Simulation summary

1. InNaSe₂(11-20) surface (R-3m), d_slab = 7.9 Å: vdW-DF ionisation energy 5.47 eV
2. ZnHgCdTe₃(100) surface (Imm2), d_slab = 9.0 Å: DFT (PBE) ionisation energy 5.05 eV